DFT results

Q: What does rev-vdW-DF2//r2SCAN+rVV10 give for the reaction O-H* + Ru(tmm)(CO)3 → O-Ru(CO)3(tmm·H)* (Ru(tmm)(CO)3 = tricarbonyl(trimethylenemethane)ruthenium) on β-Si3N4(0001) with 6.0 OH and 6.0 NH per nm² (1.50 nm² cell) (remark: not checked against measurements; the slab has a lower form)?
A: The reaction energy to the adsorbed products, relative to the separated reactants is -0.40 eV.

Q: What does r2SCAN+rVV10 give for the reaction HfCl4 → HfCl3* + Cl* at a full inhibitor layer of acetylacetone (enol) (bound by Hacac → C5H7O2* + H*; 2.6 per nm²), less one molecule per cell, on bare TiSi<sub>2</sub> (C54) (001) (A = 1.57 nm² per cell) (remark: not checked against measurements; the slab has a lower form)?
A: The reaction energy to the adsorbed products, relative to the separated reactants is -2.74 eV.

Task: estimate the optB88-vdW//rev-vdW-DF2 result for the reaction SiClN(CH3)2* → N(CH3)2* + SiCl* on Si-terminated MnP-type RhSi(011) (axes b < a < c) (remark: not checked against measurements).
Answer: Δ<sub>r</sub>E for separately adsorbed species 0.58 eV

Task: estimate the rev-vdW-DF2 result for *Al(N(CH<sub>3</sub>)<sub>2</sub>)3F → *Al(N(CH<sub>3</sub>)<sub>2</sub>)3 + *F on γ-TiAl(110) (Al-terminated) (remark: this method puts whole depositions too far uphill).
Answer: Δ<sub>r</sub>E for separately adsorbed species 0.22 eV

Q: What does HSE06-D3(BJ)//r2SCAN+rVV10 give for the etch step (*Si)SiCl3 + HCl(g) → *SiH + SiCl4(g) (HCl breaking the last Si-Si back bond; once the site has reacted with 2 HCl) on H/Si(110) at a coverage of one H on every top-layer Si atom (simulation cell of 1.25 nm²) (remark: not checked against measurements; may include the relief of strain in an etched pit)?
A: The reaction energy from separated reactants to separated products is -2.77 eV.

Q: What does PBE0-D3(BJ) on r2SCAN+rVV10 geometries give for the reaction Si-N + H2S → Si-SH + H-N of one molecule with one Si-N bond in a-SiCN:H with 39 at.% H (modeled as Si<sub>36</sub>N<sub>22</sub>C<sub>28</sub>H<sub>54</sub>) (one Si–N bond (1.77 Å) selected for a low-lying TS, with 2 N and 2 C on the attacked Si, and 1 H and 2 Si on the leaving N, whose other bonds make angles of 116° and 118° with it) (remark: the same calculation in r2SCAN+rVV10 missed its lab check on reaction energies; the glass is a bond-switching model; the attacked bond doesn't fully break)?
A: The ΔE<sub>r</sub> with respect to the isolated gas molecule and the empty glass host (exothermic if < 0) is -0.56 eV.

Q: What does optB88-vdW//rev-vdW-DF2 give for N<sub>2</sub>H<sub>4</sub>* → NH<sub>2</sub>NH* + H* on Mo(110) precovered with 7.1 F/nm² (in-plane cell area 1.12 nm²) (remark: not checked against measurements; the layer rearranges into a higher form than its reference, and a lower one may exist)?
A: The Δ<sub>r</sub>E for separately adsorbed species is -0.59 eV.

Task: estimate the rev-vdW-DF2 result for the reaction CNH2* → CNH* + H* on Rh(111) (remark: not checked against measurements).
Answer: Δ<sub>r</sub>E for separately adsorbed species 0.38 eV

Task: estimate the r2SCAN+rVV10//rev-vdW-DF2 result for CH<sub>3</sub>C(CH<sub>3</sub>)NCCH<sub>2</sub>* → CH<sub>3</sub>C(CH<sub>2</sub>)NCCH<sub>2</sub>* + H* on the Si-terminated CoSi<sub>2</sub>(111) surface (remark: not checked against measurements).
Answer: Δ<sub>r</sub>E for separately adsorbed species 0.03 eV

Q: What does rev-vdW-DF2 give for HfHNCl(a) → HfNCl(a) + H(a) on HfN(100)-Hf/N (remark: this method puts whole depositions too far uphill; the program warned about an electronic state)?
A: The Δ<sub>r</sub>E for separately adsorbed species is 0.72 eV.

Q: What does RPBE//rev-vdW-DF2 give for the reaction AlH(iPr-amd)* → Al(iPr-amd)* + H* on Al/Co-terminated CoAl(110) (iPr-amd: N,N'-diisopropylacetamidinate) (remark: this method puts whole depositions too far uphill)?
A: The Δ<sub>r</sub>E for separately adsorbed species is -0.04 eV.

Task: estimate the optB88-vdW//rev-vdW-DF2 result for SiF<sub>3</sub>* → SiF<sub>2</sub>* + F* on the Si-terminated Mo<sub>3</sub>Si(110) surface (remark: not checked against measurements).
Answer: Δ<sub>r</sub>E for separately adsorbed species 0.40 eV

Task: estimate the RPBE//rev-vdW-DF2 result for the reaction Ru(chd)* + O* → Ru* + cyclo[CH(O)CH2CH2CHCHCH]* on Ru(10-15) (chd: 1,3-cyclohexadiene) (remark: this method puts whole depositions too far uphill).
Answer: Δ<sub>r</sub>E for separately adsorbed species 1.53 eV

Q: What does optB88-vdW//r2SCAN+rVV10 give for the reaction O-H* + Ru(C6H6)(chd) → O-Ru(C6H6)(chd·H)* (Ru(C6H6)(chd) = (benzene)(1,3-cyclohexadiene)ruthenium) on methylated a-SiO<sub>2</sub> representing SiOCH, with surface densities of 2.8 nm⁻² for Si-CH<sub>3</sub> and 1.4 nm⁻² for OH (A = 1.45 nm² per cell) (remark: not checked against measurements; one patch of a glass that a learned potential made; the slab may have a lower form)?
A: The reaction energy to the adsorbed products, relative to the separated reactants is -0.96 eV.

Q: What does HSE06-D3(BJ)//r2SCAN+rVV10 give for the ligand transfer F* + SOCl2 → Cl* + SOFCl, which hands Cl to a top Hf atom (originally bonded to 5 F and 3 O) on fluorinated monoclinic HfO2(-111), with 18.3 F per nm² (1.31 nm² cell) (remark: not checked against measurements; other bonds change too; the starting site has a lower form; the surface is metastable, as it has a lower form)?
A: The reaction energy from the separated reactants to the separated products is 0.26 eV, the reaction energy before product desorption, relative to the separated reactants is 0.04 eV and the reaction energy of the product desorption step is 0.22 eV.

Task: estimate the rev-vdW-DF2 result for the reaction HMe-amd* → Me-amd* + H* on Al/Sc-terminated Al3Sc(111) (HMe-amd: N,N'-dimethylacetamidine, Me-amd: N,N'-dimethylacetamidinate) (remark: not checked against measurements).
Answer: Δ<sub>r</sub>E for separately adsorbed species -0.54 eV

Task: estimate the rev-vdW-DF2//r2SCAN+rVV10 result for the reaction Mo(MeCp)(CO)2(NO) → Mo(MeCp)(CO)(NO)* + CO* (Mo(MeCp)(CO)2(NO) = dicarbonyl(methylcyclopentadienyl)(nitrosyl)molybdenum) at a full inhibitor layer of acetic acid (bound by AcOH → C2H3O2* + ½ H2; 7.4 per nm²) on bare (110) face of tungsten (A = 1.48 nm² per cell) (remark: not checked against measurements; a product has no bond to the surface, and might desorb; the inhibitors move aside, over an unknown barrier).
Answer: reaction energy to the adsorbed products, relative to the separated reactants 1.46 eV

Task: estimate the rev-vdW-DF2 result for the reaction Ni(Me-amd)* + H* → Ni* + HMe-amd* on Ni/Si-terminated NiSi(111) (HMe-amd: N,N'-dimethylacetamidine, Me-amd: N,N'-dimethylacetamidinate) (remark: this method puts whole depositions too far uphill).
Answer: Δ<sub>r</sub>E for separately adsorbed species 0.25 eV

Q: What does rev-vdW-DF2 give for *RuH<sub>2</sub>(PF<sub>3</sub>) → *RuH<sub>2</sub> + *PF<sub>3</sub> on the Al-terminated (100) facet of RuAl (remark: this method puts whole depositions too far uphill; an adsorbate has partly split)?
A: The Δ<sub>r</sub>E for separately adsorbed species is 0.27 eV.

Q: What does r2SCAN+rVV10 give for the reaction BuSH → SBu* + H* (by S-H scission; BuSH = butanethiol) on bare (111) face of copper (A = 0.88 nm² per cell) (remark: not checked against measurements)?
A: The reaction energy with the products still adsorbed and the surface annealed, referenced to the separated reactants is -1.89 eV.

Task: estimate the RPBE//rev-vdW-DF2 result for the elementary step SiI<sub>3</sub>N(CH<sub>3</sub>)<sub>2</sub>* + * → SiI<sub>2</sub>N(CH<sub>3</sub>)<sub>2</sub>* + I* on tetragonal WSi<sub>2</sub>(112) with Si termination (remark: not checked against measurements).
Answer: Δ<sub>r</sub>E for separately adsorbed species -1.67 eV

Task: estimate the r2SCAN+rVV10//rev-vdW-DF2 result for the reaction Si(CH3)3(N(C(CH3)(NCH(CH3)2))(CH(CH3)2))* → iPr-amd* + Si(CH3)3* on Co(0001) (iPr-amd: N,N'-diisopropylacetamidinate) (remark: not checked against measurements).
Answer: Δ<sub>r</sub>E for separately adsorbed species -1.33 eV

Q: What does r2SCAN+rVV10//rev-vdW-DF2 give for CH<sub>2</sub>C* → CH<sub>2</sub>* + C* on Pt(111) (remark: not checked against measurements)?
A: The Δ<sub>r</sub>E for separately adsorbed species is 0.53 eV.

Q: What does rev-vdW-DF2//r2SCAN+rVV10 give for the reaction [C2H3O2]* + HfCl4 → Cl* + [C2H3O2]HfCl3 at a full inhibitor layer of acetic acid (bound by AcOH + OH* → C2H3O2* + H2O; 3.4 per nm²), less one molecule per cell, on amorphous WO<sub>3</sub> surface bearing 4.1 OH groups per square nanometer, a model of the native oxide on W metal (A = 1.46 nm² per cell) (remark: not checked against measurements; one patch of a glass that a learned potential made)?
A: The reaction energy from the separated reactants to the separated products is -0.22 eV.

Task: estimate the ωB97M-V//r2SCAN+rVV10 result for the reaction Ru(tmm)(CO)3 → RuC7H6O3* (in which the surface's Si-N bond parts; Ru(tmm)(CO)3 = tricarbonyl(trimethylenemethane)ruthenium) on amorphous Si2N2O with 1.7 NH2, 3.4 OH and 3.4 NH per nm² (1.18 nm² cell) (remark: not checked against measurements; its edge-sharing tetrahedra may be unusually reactive; one patch of a glass that a learned potential made; the slab has a lower form).
Answer: reaction energy to the adsorbed products, relative to the separated reactants -0.55 eV

Task: estimate the RPBE//rev-vdW-DF2 result for *MoCl<sub>4</sub> + *SiH<sub>3</sub> → *MoCl<sub>3</sub> + *SiH<sub>3</sub>Cl on Si-terminated tetragonal-phase MoSi<sub>2</sub>(112) (remark: this method puts whole depositions too far uphill).
Answer: Δ<sub>r</sub>E for separately adsorbed species -1.07 eV

Task: estimate the rev-vdW-DF2 result for CH<sub>2</sub>NCH<sub>2</sub>* decomposition to CH<sub>2</sub>NCH* + H* over Mo/N-terminated β-Mo<sub>2</sub>N(001) (remark: not checked against measurements; the program warned about an electronic state).
Answer: Δ<sub>r</sub>E for separately adsorbed species -0.16 eV

Q: What does r2SCAN+rVV10 give for the reaction Si-CH3 + HF → Si-F + CH4 of one molecule with one Si-CH3 bond in amorphous porous organosilicate (SiCOH) with a 2:3 molar ratio of methyl groups to silicon (Si<sub>27</sub>C<sub>18</sub>O<sub>45</sub>H<sub>54</sub> structural model) (mean from a sample of 3 typical bonds) (remark: this method missed its lab check on reaction energies; the glass is a bond-switching model)?
A: The net reaction energy (zero at infinitely separated molecule and glass, byproduct evolved as free gas, exothermic negative) is -1.55 eV.

Q: What does r2SCAN+rVV10//rev-vdW-DF2 give for the decomposition of adsorbed SiCl<sub>3</sub>N(C(CH<sub>3</sub>)(NCH<sub>3</sub>))(CH<sub>3</sub>) to adsorbed Me-amd and SiCl<sub>3</sub> on Ni-terminated δ-phase Ni<sub>2</sub>Si(100) (lattice parameters b < a < c) (Me-amd: N,N'-dimethylacetamidinate) (remark: not checked against measurements; a lower, chelated state may have been missed)?
A: The Δ<sub>r</sub>E for separately adsorbed species is -1.13 eV.

Task: estimate the r2SCAN on r2SCAN+rVV10 geometries result for the reaction Si-O + HCl → Si-Cl + H-O of one molecule with one Si-O bond in organosilicate glass (SiCOH) with one methyl group to each Si (modelled as Si22C22O33H66) (at one 1.63 Å bond picked as typical, with the attacked Si bonded to 3 O and 1 C, and the leaving O to 2 Si at an angle of 145° to the bond) (remark: the same calculation in r2SCAN+rVV10 missed its lab check on reaction energies; the glass is a bond-switching model).
Answer: ΔE<sub>r</sub> with respect to the isolated gas molecule and the empty glass host (exothermic if < 0) 0.29 eV

Q: What does r2SCAN+rVV10 give for the reaction Ga(CH3)3(g) + NH2* → NH(Ga(CH3)2)* + CH4(g) (exchange with a surface group; the two bonds swap partners) at a surface Ga atom on otherwise H-covered GaN(0001) (H on three top atoms in four, a neighbouring Ga bears H, 1.05 nm² cell) (remark: not checked against measurements; other bonds change too; the surface rearranged as it relaxed)?
A: The reaction energy from separated reactants to separated products is -1.00 eV, the reaction energy ΔE, separated reactants → adsorbed products (before desorption) is -1.14 eV and the E<sub>des</sub> (product) is 0.14 eV.

Q: What does r2SCAN+rVV10//rev-vdW-DF2 give for the reaction Al(CH3O)* → Al* + CH3O* on Al-terminated Al3Ta(110) (remark: this method puts whole depositions too far uphill)?
A: The Δ<sub>r</sub>E for separately adsorbed species is -0.30 eV.